DFT results

crystal	space group	system	theory	result
CoAg₂Al₂	I4mm, No. 107	(100) surface plane, 11.8 Å thick	r2SCAN	work function 4.2 eV
CaCu2Zn2	I4/mmm	(100) surface, 6.2 Å film	PBEsol	density of states within about 0.2 eV of the Fermi energy 0.394 states/eV per atom